First-principles data

| compound | space group | functional | transverse wave speed c<sub>T</sub> in a polycrystalline solid [km/s] | Debye temperature (elastic) [K] |
|---|---|---|---|---|
| ordered Sr<sub>0.5</sub>Ca<sub>0.5</sub>ClBr | P-1 | GGA-PBEsol | 1.816 | 195.3 |